* θ-Al2O3 [C2/m], Hf on Al's site next to interstitial H, charge +1, spin 1/2, on the Al site with 6 O at a mean 1.93 Å, about Cs symmetry, nucleus: O with 1 H at 1.09 Å and 3 Al at 1.83 to 2.01 Å, 1.09 Å from the atom with the most spin: r2SCAN on HSE06 geometries (remark: this charge is never the stable one; in a test radical the isotropic part was over 25% off the all-electron value) isotropic ¹⁷O hyperfine coupling a -169 MHz, axial ¹⁷O hyperfine coupling b (A∥ = a + 2b) -20.7 MHz
* HfO2 [Pca21], Y on Hf's site next to Zr on Hf's site, charge 0, spin 1/2, about C1 symmetry, nucleus: O with 2 Hf at 2.02 to 2.13 Å and 1 Y at 2.43 Å, 2.35 Å from the atom with the most spin: PBEsol on HSE06 geometries (remark: the electron may be partly the host's own) isotropic ¹⁷O hyperfine coupling a -23.5 MHz, axial ¹⁷O hyperfine coupling b (A∥ = a + 2b) -49.3 MHz, quadrupole coupling eQVzz/h of ¹⁷O -4.83 MHz, net spin on the atom (in its Voronoi cell) 0.323 electrons
* ordered Hf0.5Zr0.5O2 [Pc], Sc_Hf-N_O, polar orthorhombic phase, Hf and Zr in alternate (001) planes, charge +3, spin 1/2, on the O site with 2 Hf and 1 Zr at a mean 2.11 Å, about C1 symmetry, nucleus: O with 1 N at 1.35 Å, 1 Sc at 2.25 Å and 2 Zr at 2.31 to 2.45 Å, 1.35 Å from the atom with the most spin: HSE isotropic ¹⁷O hyperfine coupling a -18.1 MHz, axial ¹⁷O hyperfine coupling b (A∥ = a + 2b) -26.8 MHz, quadrupole coupling eQVzz/h of ¹⁷O -12.6 MHz, field-gradient asymmetry η 0.50, net spin on the atom (in its Voronoi cell) 0.143 electrons, net s spin on the atom (in its PAW sphere) 0.003 electrons
* m-ZrO2, Ta_Zr-Sc_Zr, charge +1, spin 1/2, about C1 symmetry, nucleus: O with 1 Sc at 2.14 Å and 2 Zr at 2.20 to 2.26 Å, with the most spin: PBEsol on HSE06 geometries isotropic ¹⁷O hyperfine coupling a -17.7 MHz, axial ¹⁷O hyperfine coupling b (A∥ = a + 2b) -75.2 MHz, quadrupole coupling eQVzz/h of ¹⁷O -8.35 MHz, net spin on the atom (in its Voronoi cell) 0.521 electrons